Calculated properties

r2SCAN with HSE06 band edges gives MnSi/ZnO(101̄0) (remark: this method failed its lab check) a Schottky barrier to the conduction band of -0.06 eV and a Schottky barrier to the valence band of 2.56 eV. r2SCAN with HSE06 band edges predicts that NbSi₂/Ga₂AsSb(001) (remark: this method failed a lab check: a barrier's change between two contacts on one III–V crystal; this method failed a lab check: a barrier's change between two nitrides or other such compounds on Si or Ge) has a Schottky barrier to the conduction band of 0.09 eV and a Schottky barrier to the valence band of 0.32 eV. r2SCAN with HSE06 band edges gives YC₂/GaN(101̄0) (remark: this method failed its lab check) a Schottky barrier to the conduction band of 2.04 eV and a Schottky barrier to the valence band of 1.11 eV. r2SCAN+rVV10 with HSE06 band edges gives Yb(111) [Fm3̄m] on a Ge₂Sb₂Te₅(0001) [P3̄m1] substrate (remark: this method failed a lab check: a barrier's change between two metals on one substrate) a Schottky barrier to the conduction band of -0.26 eV and a Schottky barrier to the valence band of 0.59 eV. r2SCAN with HSE06 band edges predicts that CoSn₂/GaAs(001) (remark: this method failed its lab check) has a Schottky barrier to the conduction band of 0.70 eV and a Schottky barrier to the valence band of 0.53 eV. r2SCAN with HSE06 band edges gives Nb3Pt on 4H-SiC(0001) (remark: this method failed its lab check) a Schottky barrier to the conduction band of 1.00 eV and a Schottky barrier to the valence band of 2.14 eV. r2SCAN with HSE06 band edges predicts that Sc₃In/AlN(0001̄) (remark: this method failed its lab check) has a Schottky barrier to the conduction band of 0.78 eV and a Schottky barrier to the valence band of 4.83 eV. r2SCAN+rVV10 with HSE06 band edges gives TiSe(101̄0) [P6₃/mmc] on a HfO₂(111̄) [P2₁/c] substrate (remark: this method failed a lab check: a barrier's change between two metals on one substrate) a Schottky barrier to the conduction band of 0.90 eV and a Schottky barrier to the valence band of 4.77 eV. r2SCAN with HSE06 band edges predicts that TaAl₃/AlGaAs₂(110) (remark: this method failed its lab check) has a Schottky barrier to the conduction band of 0.66 eV and a Schottky barrier to the valence band of 1.08 eV. r2SCAN with HSE06 band edges predicts that BaSi/AlGaN₂(101̄0) (remark: this method failed its lab check) has a Schottky barrier to the conduction band of 1.71 eV and a Schottky barrier to the valence band of 2.47 eV. r2SCAN+rVV10 with HSE06 band edges gives TaO₂(100) [P4₂/mnm] on a ScTaO₄(010) [P2/c] substrate (remark: this method failed a lab check: a barrier's change between two metals on one substrate) a Schottky barrier to the conduction band of 0.96 eV and a Schottky barrier to the valence band of 4.83 eV. r2SCAN with HSE06 band edges gives Mo/InGaP₂(110) (remark: this method failed a lab check: a barrier's change between two contacts on one III–V crystal; this method failed a lab check: a barrier's change between two nitrides or other such compounds on Si or Ge) a Schottky barrier to the conduction band of 0.85 eV and a Schottky barrier to the valence band of 0.89 eV.